1. amorphous indium gallium zinc oxide with an atomic ratio of In:Ga:Zn = 1:1:2, O vacancy (charge +1; the missing O was bonded to 1 In, 1 Ga and 2 Zn; nearest metals Zn at 2.2 Å, Ga at 2.3 Å, In at 2.5 Å, Zn at 2.7 Å and Zn at 2.9 Å): LAK on r2SCAN geometries (remark: not checked against measurements; a learned potential made the glass; this form is never the stable one in HSE06) standard deviation σ of the entire In, Ga and H hyperfine pattern in ESR 66.6 mT, square root of the second central moment of the full EPR spectrum due to In, Ga and H hyperfine interactions without the nucleus contributing most 6.9 mT, participation ratio P of the spin distribution (~160-atom cell, whole cell = 1) 0.045
2. gas-phase electron-impact dissociative ionization FeO(OH)2 + e⁻ → O⁺ + Fe(OH)2 + 2e⁻: PBE0-D3(BJ)//ωB97X-D3(BJ) (remark: not checked against measurements; the double hybrid and the other functionals disagree) 0 K thermochemical threshold energy 16.59 eV
3. amorphous SiO2 slab carrying 4.1 F atoms per nm² of surface, etch step (*O)2SiF2 + H(g) → (*O)SiHF2 + *O• (H• breaking the Si-O back bond, from the Si side), at a site with one Si that starts bonded to F at 1.56, F at 1.58, O at 1.60 and O at 1.61 Å, whose 1.60 Å bond breaks, 1.45 nm² cell: r2SCAN+rVV10 (remark: this method missed its lab check on barriers; a lower path may exist; one patch of a glass that a learned potential made; one site of one small amorphous model; semilocal DFT tends to lower or remove radicals' barriers; the surface is metastable, as it has a lower form) activation energy from the adsorbed state 2.33 eV, transition-state energy relative to the separated reactants 2.28 eV, ΔE‡_rev 0.44 eV, E_a,overall (largest value of later-state energy minus earlier-state energy) 2.33 eV
4. CHCHCHC(CH)CHC adsorbed on I-precovered Rh(111) with 3.0 I atoms per nm², 1.01 nm² cell: rev-vdW-DF2 net Bader charge of the adsorbate -0.70 e, work function change upon adsorption, ΔΦ -0.33 eV, top harmonic vibrational frequency of the adsorbed species 3055 cm-1
5. gas-phase reaction Al(C2H5)2(EtCp) → Al(cyclo[C(CH2CH2)CHCHCHCH])(C2H5) + C2H6: RPBE//PBE0-D3(BJ) (remark: the same calculation in ωB97M-V missed its lab check on main-group barriers) activation enthalpy of an individual reaction step at 298 K 180.3 kJ mol⁻¹
6. a free-standing (10-10) film of 6 cation layers cut from wurtzite (P63mc) ZnO, 2×1 cell, with 5 H2O taken up on each face per 34 Å² cell: r2SCAN+rVV10 (remark: not checked against measurements) mean d(M–OH) for surface OH bonded to 3 cations 2.02 Å, mean QTAIM charge of surface OH with 3 nearest-neighbour cations -0.65 e, average Bader charge q of non-cation-bound H2O at the surface 0.00 e, avg. M–H2O bond length (surface H2O, bound to 1 cation) 1.98 Å, average Bader charge of surface H2O bonded to 1 cation 0.01 e
7. beta-Ga2O3 in C2/m, #12, interstitial N, net spin 0 μB at charge +3 and 1 μB at charge +2, in a metastable form at charge +3: HSE06 (remark: the same atoms are lower as another defect; such barriers missed their lab check, and real ones can be far lower) Marcus electron-capture barrier, q = +3 0.30 eV
8. fifth intermediate in the aqueous cleavage of the Si-N bond of Si(NHSiH3)2F-NHSiH3 (a cluster model of silicon nitride) by water (helped by NH4⁺), 3 further explicit waters, etchant at 1 mol/L, associative path; at this point: adduct: B3LYP-D4/C-PCM internuclear distance of the scissile Si–N bond to the leaving group 1.981 Å, silicon–oxygen distance in the new bond 1.689 Å, bond angle between the newly attached and departing groups 86 °